First-principles data

Q: What does BLYP give for YInSe2 (R-3m, no. 166)?
A: The calculated widest gap in the density of states around E_F is 0.929 eV and the calculated energy separation between the highest filled and lowest empty states is 0.929 eV.

Q: What does DFT (PBEsol) give for a neutral iron antisite on the sulfur site (Fe_S) in alpha-iron(II) sulfate (36 atoms per supercell) (remark: doubtful: it relaxed to a cell whose proportions differ from the given one's by over 8%)?
A: The mean density of states in a window of roughly ±0.4 eV centred on E_F is 0.354 states/eV per atom, the spin polarisation in the vicinity of the Fermi level is -88.32 %, the net spin magnetic moment per cell is 22 μB and the maximum spin magnetic moment on a single atom is 3.547 μB.

Task: estimate the DFT (PBEsol) result for tungsten replacing titanium (W_Ti) in G-phase Ti6Co7Al16 (1/6 substitution).
Answer: substitution energy 0.67 eV

Task: estimate the r2SCAN meta-GGA result for Cu2HfSe2Te(110) (C2/m, no. 12) (11.5 Å slab).
Answer: calculated band gap 1.03 eV